HSE gives C on O's site with added H near the interface of amorphous SiO2 on amorphous InGaZnO4 (model 2) (6.6 Å into the amorphous InGaZnO4 from interface 1) (remark: one site in one model; one charge is only metastable; the glass itself may hold the carrier; the passivant doesn't stay bonded at the defect; a nearby site is lower; a lower state of another sort isn't counted; includes a wider rearrangement of the stack; an unsure charge correction; its depth differs with its charge; this method missed its lab check) a defect level (+7/+5) above E$_V$ of a-InGaZnO$_4$ of 3.23 eV.